Simulation summary

HSE03 run on hexagonal TiCo₆Si₆ (space group P6/mmm) finished: DOS within ~0.4 eV of E_F = 0.274 states/eV per atom, near-E_F spin polarization = -3.38 %, max. atomic spin moment m_s = 0.689 μ_B
r2SCAN meta-GGA run on tetragonal Hf₃Ge₂ (space group P4/mbm), strontium-on-hafnium substitution (4-fold site), 1-in-18 replacement finished: DOS within ~0.4 eV of E_F = 0.575 states/eV per atom
r2SCAN meta-GGA run on orthorhombic MgCd₂Sc₃Ta₃ (space group Fmm2) (remark: doubtful: the average over energy may be far from the value at the Fermi level itself, and can even change the other way) finished: DOS within ~0.4 eV of E_F = 0.603 states/eV per atom
DFT (PBEsol) run on orthorhombic V₅Ru₆Si (space group Cmmm) finished: DOS within ~0.4 eV of E_F = 1.041 states/eV per atom, G_VRH = 84.23 GPa, Young's modulus (Voigt–Reuss–Hill average) = 229.5 GPa, ν_VRH = 0.363, polycrystalline P-wave velocity = 6.412 km/s, polycrystalline shear wave velocity = 2.977 km/s
DFT (PBEsol) run on rhombohedral Hf₃FeCo₈ (space group R3m) finished: DOS within ~0.4 eV of E_F = 1.291 states/eV per atom, near-E_F spin polarization = -42.87 %, max. atomic spin moment m_s = 2.703 μ_B
DFT (PBEsol) run on monoclinic Sc₄CNSe₂ (space group P2/m), neutral missing scandium atom (next to 2 C and 1 N), 32-atom host supercell finished: DOS within ~0.4 eV of E_F = 0.184 states/eV per atom
DFT (PBEsol) run on tetragonal ZrPt₆Cu (space group P4/mmm), neutral copper on the platinum site (next to 4 Cu and 8 Pt), 32-atom host supercell finished: DOS within ~0.4 eV of E_F = 0.758 states/eV per atom
r²SCAN+rVV10 run on orthorhombic CaPdNiAl₅ (space group Imm2) finished: DOS within ~0.4 eV of E_F = 0.328 states/eV per atom
r2SCAN meta-GGA run on hexagonal PtNi₆Sn (space group P6̄m2), neutral oxygen interstitial, 24-atom host supercell finished: DOS within ~0.4 eV of E_F = 1.030 states/eV per atom, near-E_F spin polarization = -43.60 %, max. atomic spin moment m_s = 0.544 μ_B
HSE06 hybrid DFT run on cubic Ba₃Bi₄O₁₂ (space group Im3̄), neutral bismuth self-interstitial, 38-atom host supercell finished: DOS within ~0.4 eV of E_F = 0.067 states/eV per atom
DFT (PBEsol) run on monoclinic YAu₆Al (space group C2/m), neutral gold on the yttrium site, 32-atom host supercell finished: DOS within ~0.4 eV of E_F = 0.328 states/eV per atom
r²SCAN+rVV10 run on trigonal Co₇Pd₂Ni₅ (space group P3m1) finished: DOS within ~0.4 eV of E_F = 0.987 states/eV per atom, near-E_F spin polarization = -69.95 %, max. atomic spin moment m_s = 1.992 μ_B